Calculated properties

| Formula | Symmetry | Case | Method | Energy per atom referenced to the P1-ordered phase with 54% unlike pairs [meV atom⁻¹] |
|---|---|---|---|---|
| Si4AsN3O2 | P1 | P1 order with 46% unlike pairs | DFT (r2SCAN) | 0.000 |
| SrAs₂Se₃S | P1 | ordered P1 structure with 41% unlike-atom pairs | PET-MAD-S 1.6 (machine-learned potential) | 4.821 |